* PdSbO$_{4}$ (P2/c, no. 13): DFT (r2SCAN) energy above hull (E$_{hull}$) 43 meV atom⁻¹, atomisation energy per atom 4.01 eV atom⁻¹, volumetric mass density 7.02 g/cm³, energy of formation including the spin-orbit interaction -1.005 eV atom⁻¹
* PbAl$_{3}$(BO$_{3}$)$_{4}$ (R32, no. 155): DFT (r2SCAN) per-atom electron population of the occupied Pb(6s) states 1.5, centre of gravity of the occupied Pb 6s states with respect to the Fermi energy -6.06 eV, per-atom electron population of the occupied Pb(6p) states 0.9, centre of gravity of the occupied Pb 6p states with respect to the Fermi energy -4.60 eV, per-atom electron population of the occupied Al(3p) states 0.7, centre of gravity of the occupied Al 3p states with respect to the Fermi energy -5.67 eV
* C$_{20}$H$_{11}$ClN$_{2}$O$_{3}$ (P$\bar{1}$, no. 2): r2SCAN+rVV10 ΔE$_{f}$ -0.09 eV atom⁻¹
* hexagonal Cs2NaFeF6 (R-3m): r2SCAN+U energy offset ΔE to the next same-spin valence band 0.00 eV, absolute VBM↑–VBM↓ separation 0.20 eV
* C$_{26}$H$_{38}$N$_{2}$ (P$\bar{1}$, no. 2): r2SCAN+rVV10 DOS effective mass m$_{d}$* of the conduction band 6.1 m_e, effective density of states in the conduction band at 300 K 3.8e+20 cm^-3, energy difference between the first and second conduction bands 0.00 eV, effective mass (holes) 37 m_e, m*$_{DOS}$,h 15 m_e, effective valence band density of states (300 K) 1.4e+21 cm^-3
* CuPdScO$_{4}$ (Imma, no. 74): DFT (r2SCAN) dE_g/dP -0.4 meV/GPa, calculated hydrostatic deformation potential of the gap (dE_g/dlnV) 0.06 eV, calculated a$_{V}$ (lowest direct gap) 0.08 eV, bulk modulus under hydrostatic loading 162 GPa
* Na2ZnSiS4 (I-4): DFT (r2SCAN) m$_{e}$* (∥ ab) 0.32 m_e, electron effective mass along c 0.34 m_e
* BaV(BO$_{3}$)$_{2}$ (R$\bar{3}$, no. 148): r2SCAN+U dE_g/dP -4.0 meV/GPa, calculated hydrostatic deformation potential of the gap (dE_g/dlnV) 0.34 eV, calculated a$_{V}$ (lowest direct gap) 0.13 eV, d ln μ/d ln V of the magnetic moment μ 0.25, bulk modulus under hydrostatic loading 85.4 GPa